First-principles data

Within HSE06 on r2SCAN geometries, an O atom (bonded to 1 In and 3 Zn; 3.20 Å from the defect) at an O vacancy (charge 0; the missing O was bonded to 2 Ga and 1 Zn; nearest metals Ga at 1.1 Å, Zn at 2.1 Å, Ga at 2.8 Å, Ga at 3.0 Å and Ga at 3.2 Å) in amorphous form of InGaZnO4 (remark: such values missed their lab check; a learned potential made the glass) is found to have a C_Q(¹⁷O) of -1.83 MHz.